NH adsorbed on amorphous SiO2 with 4.1 OH per nm², coverage 0.69 per nm², intact by r²SCAN+rVV10 (remark: one small patch, and a learned potential made the glass; the surface is metastable, as it has a lower form; at best metastable, as a reacted form is lower in r2SCAN+rVV10) -> surface distortion energy 0.05 eV, adsorbate preparation energy 0.00 eV, ΔE_int of the deformed adsorbate and slab -0.43 eV, adsorption energy contribution from nonlocal vdW correlation -0.06 eV, ΔZPE of adsorption 0.06 eV, maximum harmonic frequency of the adsorbate 3332 cm-1
SiF4 adsorbed on fluorinated α-Al2O3(0001), with 15.3 bridging F per nm², coverage 0.73 per nm², intact by r²SCAN+rVV10 -> surface distortion energy 0.00 eV, adsorbate preparation energy 0.00 eV, ΔE_int of the deformed adsorbate and slab -0.26 eV, adsorption energy contribution from nonlocal vdW correlation -0.17 eV, ΔZPE of adsorption 0.01 eV, maximum harmonic frequency of the adsorbate 1023 cm-1
aniline adsorbed on hydroxylated monoclinic HfO2(-111), with 2.3 terminal OH, 2.3 bridging OH and 2.3 H2O per nm², coverage 0.76 per nm², intact by r²SCAN+rVV10 -> surface distortion energy 0.26 eV, adsorbate preparation energy 0.04 eV, ΔE_int of the deformed adsorbate and slab -1.64 eV, adsorption energy contribution from nonlocal vdW correlation -0.45 eV
EtI adsorbed on hydroxylated anatase TiO2(001), with 4.7 terminal OH per nm², coverage 0.78 per nm², intact by r²SCAN+rVV10 (remark: the real surface's reconstruction is left out) -> surface distortion energy 0.06 eV, adsorbate preparation energy 0.00 eV, ΔE_int of the deformed adsorbate and slab -0.60 eV, adsorption energy contribution from nonlocal vdW correlation -0.29 eV
NEt3 adsorbed on bare Mo(110), coverage 0.89 per nm², intact by r²SCAN+rVV10 -> surface distortion energy 0.10 eV, adsorbate preparation energy 0.26 eV, ΔE_int of the deformed adsorbate and slab -1.72 eV, adsorption energy contribution from nonlocal vdW correlation -0.70 eV
InMe3 adsorbed on Si(111), with one Cl on each top Si atom, coverage 0.87 per nm², intact by r²SCAN+rVV10 (remark: at best metastable, as a reacted form is lower in r2SCAN+rVV10) -> surface distortion energy 0.00 eV, adsorbate preparation energy 0.01 eV, ΔE_int of the deformed adsorbate and slab -0.46 eV, adsorption energy contribution from nonlocal vdW correlation -0.28 eV
ZnEt2 adsorbed on TiN(111), with a full layer of NH in the places of the next N, coverage 0.68 per nm², intact by r²SCAN+rVV10 (remark: an idealized termination) -> surface distortion energy 0.01 eV, adsorbate preparation energy 0.01 eV, ΔE_int of the deformed adsorbate and slab -0.62 eV, adsorption energy contribution from nonlocal vdW correlation -0.40 eV
SiCl4 adsorbed on Ru(0001), with a full layer of H in fcc hollows, coverage 0.99 per nm², intact by r²SCAN+rVV10 -> surface distortion energy 0.00 eV, adsorbate preparation energy 0.00 eV, ΔE_int of the deformed adsorbate and slab -0.44 eV, adsorption energy contribution from nonlocal vdW correlation -0.36 eV, ΔZPE of adsorption 0.01 eV, maximum harmonic frequency of the adsorbate 616 cm-1
CH3 on the bare iridium (111) surface, coverage 0.98 per nm², intact by r²SCAN+rVV10 -> surface distortion energy 0.09 eV, adsorbate preparation energy 0.31 eV, ΔE_int of the deformed adsorbate and slab -2.47 eV, adsorption energy contribution from nonlocal vdW correlation -0.18 eV, ΔZPE of adsorption 0.16 eV, maximum harmonic frequency of the adsorbate 3105 cm-1
GaEt3 adsorbed on amorphous InGaZnO4 with 6.9 OH per nm², coverage 0.86 per nm², intact by r²SCAN+rVV10 (remark: one small patch, and a learned potential made the glass; the surface is metastable, as it has a lower form) -> surface distortion energy 0.14 eV, adsorbate preparation energy 0.22 eV, ΔE_int of the deformed adsorbate and slab -1.91 eV, adsorption energy contribution from nonlocal vdW correlation -0.54 eV
InMe3 adsorbed on amorphous Si3N4 with 4.3 NH2 and 4.3 NH per nm², coverage 0.86 per nm², intact by r²SCAN+rVV10 (remark: one small patch, and a learned potential made the glass; the surface is metastable, as it has a lower form; at best metastable, as a reacted form is lower in r2SCAN+rVV10) -> surface distortion energy 0.21 eV, adsorbate preparation energy 0.22 eV, ΔE_int of the deformed adsorbate and slab -1.69 eV, adsorption energy contribution from nonlocal vdW correlation -0.42 eV
SiH2(NEt2)2 adsorbed on bare MgO(100), coverage 0.57 per nm², intact by r²SCAN+rVV10 -> surface distortion energy 0.49 eV, adsorbate preparation energy 1.90 eV, ΔE_int of the deformed adsorbate and slab -4.27 eV, adsorption energy contribution from nonlocal vdW correlation -0.72 eV